First-principles data

r2SCAN+rVV10 gives erbium-doped tetragonal ZrO2 (space group P42/nmc) with Er on 6.25% of its cation sites and compensating vacancies on 1.56% of its O sites (epitaxially strained to the (111) plane of the polar phase at +2% biaxial strain, in its own lowest-energy orientation, single Zr30Er2O63 SQS) (remark: the tetragonal cell is distorted, and is tetragonal only on average) a cell volume per cation of 34.45 Å^3 and a (σxx + σyy)/2 with z along the plane normal, tensile positive of 3.4 GPa.
r2SCAN+rVV10//rev-vdW-DF2 gives the CH3O adsorbate layer on the mixed Ni–Si termination of NiSi(010) (axis convention b < a < c) (surface cell area 1.16 nm²) (remark: not checked against measurements; the surface itself rearranges; may be far too high, as forms that rebuild the surface were set aside) an adsorbate formation energy, averaged over all adsorbates at 10.4/nm², with respect to CH4(g), H2O(g) and H2(g) of 0.37 eV.
r2SCAN gives Si self-diffusion along the Σ9 (221)[1-10] symmetric tilt grain boundary in diamond-cubic Si (charge state 0) (remark: not checked against measurements) an energy required to form a Si self-interstitial of 2.96 eV.
harmonic transition-state theory on RPBE//rev-vdW-DF2 predicts that Rh–CH2CHCH bond cleavage in adsorbed Rh(CH2CHCH), giving Rh* + CH2CHCH*, on Rh(111) has a log10 k_fwd (s⁻¹) at 200 °C of 6.5, a log10 k_fwd (s⁻¹) at 300 °C of 7.6, a log10 k_fwd (s⁻¹) at 400 °C of 8.4 and a log10 of the reverse reaction rate per site in s⁻¹ at unit coverages and 300 °C of 11.1.